Calculated properties

| Compound | Symmetry | Functional | Remark | Result |
|---|---|---|---|---|
| WMo2Al8 intermetallic | C2/m | r2SCAN | - | orbital-resolved DOS at EF for W 5d (eV⁻¹ per W atom) 0.048; orbital-resolved DOS at EF for Mo 4d (eV⁻¹ per Mo atom) 0.11; orbital-resolved DOS at EF for Al 3p (eV⁻¹ per Al atom) 0.022 |
| Rb2MgI2Cl2 | I4/mmm | r2SCAN+rVV10 | - | effective mass of conduction electrons within the a–b plane 0.42 m0; electron effective mass along the c axis 0.52 m0 |
| Nd3CuSnSe7 | P63 | r2SCAN+rVV10 shifted to the HSE06 gap | - | ordinary-ray index of refraction at a wavelength of 589 nm 3.19; refractive index along the c axis at 589 nm 3.10 |
| Hf3VS8 | C2/m | r2SCAN+rVV10 | - | theoretical energy gap for the semiconducting spin direction 0.77 eV |
| Pd6AuIn5 intermetallic | Immm | r2SCAN | - | nearest-neighbour bond length d(Pd–In) 2.75 Å; nearest-neighbour bond length d(Pd–Au) 2.88 Å |
| Pb2NbO2(SeO3)2Cl | P2_1 | r2SCAN with spin–orbit coupling | - | valence-band spin splitting Δv 2 meV; CB spin splitting 0.00 meV |
| Mg2Au3 | I4/mmm | r2SCAN | metallic, and in good metals electrons carry most of the heat | Pugh's ductility index (B/G) 3.40; longitudinal acoustic velocity 3.42 km/s; vt 1.57 km/s; Debye-averaged speed of sound 1.77 km/s; Debye characteristic temperature 203 K; minimum lattice thermal conductivity 0.54 W/mK |
| silver bismuth oxide (AgBiO2) | P2_1/m | r2SCAN+rVV10 | - | electric field gradient Vzz at Ag -21.8 ×10²¹ V/m²; η of the EFG at Ag 0.02; electric field gradient Vzz at Bi -53.3 ×10²¹ V/m²; η of the EFG at Bi 0.44; size of the Bi NMR quadrupolar coupling CQ 544 MHz; highest nuclear quadrupole resonance frequency of bismuth 89.2 MHz |
| thallium manganese aluminum fluoride (TlMnAlF6) | Imma | HSE06 | - | theoretical direct band gap 4.71 eV; theoretical band gap in the presence of spin-orbit coupling 4.31 eV |
| BaAu6Zn12 intermetallic | R-3m | r2SCAN | - | plasma frequency 4.65 eV; Fermi-surface rms average of vF 7.47 ×10⁵ m/s; ρ0 × λ 18.0 ×10⁻¹⁶ Ω m²; smallest intraband plasma frequency 4.52 eV; maximum plasma frequency 4.71 eV; resistivity scaling figure of merit ρλ for the best axis 17.6 ×10⁻¹⁶ Ω m² |
| C26H28Cl2CuN4O8 | P-1 | r2SCAN+rVV10 shifted to the HSE06 gap | - | principal refractive index at 589 nm (23° from a) 1.58; refractive index n at 52° from [010] (λ = 589 nm) 1.82; refractive index at 589 nm at 24° to the c axis 1.85 |
| zirconium iron germanide (Zr2FeGe2) | P4/mbm | r2SCAN | - | ⟨ε2^inter⟩ (800–2500 nm) 33 |
| barium iron selenide (BaFe2Se3) | Pmc2_1 | r2SCAN+rVV10 | - | electron DOS mass mde 15 m0; effective density of states for electrons at room temperature 1.5e+21 per cm³; energy distance to the next-lowest conduction band with the same spin orientation 0.00 eV; effective mass of holes 5.8 m0; hole DOS effective mass 6.9 m0; effective valence band density of states (300 K) 4.6e+20 per cm³ |
| potassium sodium iridium chloride (K2NaIrCl6) | I4/m | r2SCAN+rVV10 | - | SOC-corrected cohesive energy 3.42 eV per atom |
| holmium cobalt silicide (Ho5Co4Si14) | P2_1/c | r2SCAN | - | net magnetic moment excluding 4f moments 1.38 μB per formula unit; magnetic polarization J with 4f moments omitted 0.044 T; percent spin polarization at the Fermi level excluding 4f moments 19 |
| Sc4Hf4Zr intermetallic | C2/m | r2SCAN | - | unscreened Drude ħω_p 2.53 eV; minimum Drude plasma frequency over polarization directions 1.64 eV; lowest plasmon energy 15.07 eV; total solar absorptance of an opaque surface 42 %; VLT (10 nm film) 21 %; width of the hyperbolic region 0.00 eV |
| scandium nickel antimonide (ScNi4Sb) | F-43m | r2SCAN | - | wavelength of the reflectance dip 670 nm; reflectance at the dip minimum 58 % |
| barium iron nitride (BaFeN3) | Pmc2_1 | r2SCAN | - | d ln M/d ln V 0.96; inverse volume compressibility 42.3 GPa |
| NiPtCuZn intermetallic | F-43m | r2SCAN | - | bulk modulus K 194 GPa |
| PbBeGeO4 | Cm | r2SCAN | - | Ge 4p orbital occupancy per atom 1.0; normalized first moment of the occupied Ge 4p projected density of states about the VBM -4.23 eV; O 2p orbital occupancy per atom 5.0; normalized first moment of the occupied O 2p projected density of states about the VBM -2.52 eV |
| calcium yttrium scandium selenide (Ca2YScSe4) | P2/m | r2SCAN | - | nearest-neighbour bond length d(Sc–Se) 2.81 Å; nearest-neighbour bond length d(Y–Se) 2.87 Å; nearest-neighbour bond length d(Ca–Se) 2.89 Å |
| Na2SnTeO6 | P2_1/c | r2SCAN | - | modulus of rigidity 96.3 GPa; Young's modulus 236 GPa; Poisson's ratio (μ) 0.22; density 5.65 g/cc; inverse volume compressibility 142 GPa; universal anisotropy index A^U 0.17 |
| rubidium vanadium bromide (Rb3VBr6) | P2_1/c | r2SCAN+U+rVV10 | - | ΔE_hull 29 meV/atom; density 3.73 g/cc |
| Y3MgAg intermetallic | Cmcm | r2SCAN | - | volume 27.3 A^3/atom |